Calculated properties

crystal & space group & system & method & remark & ΔEf [eV] \\
\hline
LaAs5 & P21/m & neutral vacancy on the La sublattice, in the arsenic-rich limit, using a cell of 36 atoms & HSE & doubtful: it includes the strain energy of another functional's geometry & 1.66 \\